CaAl2TiO6 (space group #123); GGA-PBEsol; electron effective mass 0.86 mₑ
YAl3B2N6 (space group #156); GGA-PBE; electron effective mass 1.57 mₑ
SnO2 (space group #180); LDA; electron effective mass 0.34 mₑ; vs lab value: SnO2 (P42/mnm): electron mass 0.3 m_e (density-of-states)
Ga3ScO6 (space group #8), -2.4% biaxial strain parallel to (001); GGA-PBEsol; electron effective mass 0.32 mₑ
ZrSn3O8 (space group #3); GGA-PBE; electron effective mass 0.28 mₑ
HfS2O6 (space group #205); GGA-PBE; electron effective mass 1.06 mₑ
Pb3SnI8 (space group #156); optB88-vdW; electron effective mass 0.38 mₑ
Al4PAs3 (space group #25), +0.75% biaxial strain parallel to (001); GGA-PBE (remark: doubtful); electron effective mass 0.30 mₑ
ScAlO3 (space group #160), under uniaxial strain of +1% in the [11-20] direction; GGA-PBEsol (remark: doubtful); electron effective mass 1.53 mₑ
Sn5S7Se3 (space group #156); optB88-vdW; electron effective mass 0.35 mₑ
BaSrHf2O6 (space group #123), under uniaxial strain of +2.4% in the [110] direction; GLLB-SC; electron effective mass 0.57 mₑ
InGaS2Te (space group #44); LDA; electron effective mass 0.23 mₑ
ZnCdIn4Se8 (space group #5); GGA-PBE; electron effective mass 0.10 mₑ
NaLiSb2F12 (space group #166); RPBE; electron effective mass 1.15 mₑ
Na4Br3Cl (space group Pm-3m), at 2 GPa; LDA; electron effective mass 0.31 mₑ
h-BN (space group #194), +5.4% [1-100]/[11-20] shear strain; MS2; electron effective mass 0.55 mₑ
K5CuSb2 (space group #166); LDA; electron effective mass 0.18 mₑ
Zr2HfTiO8 (space group P1), +1% biaxial strain in the (100) plane, other dimensions held; LDA (remark: doubtful); electron effective mass 2.44 mₑ
SnCaHf2O6 (space group #38); r²SCAN; electron effective mass 0.84 mₑ
alpha-Cs3Sb2Cl9 (space group #150), 8 GPa; revPBE+D3(BJ); electron effective mass 0.37 mₑ
H2S (space group #102); GLLB-SC; electron effective mass 0.84 mₑ
CdZnGa4O8 (space group #216), in the CdZnIn4O8 lattice; GGA-PBE; electron effective mass 0.11 mₑ
Ba2ZnBiSb (space group #46); LDA (remark: doubtful: the gap is so narrow that the bands may be inverted); electron effective mass 0.81 mₑ
BiSbO4 (space group Cmmm); r²SCAN (remark: doubtful); electron effective mass 0.66 mₑ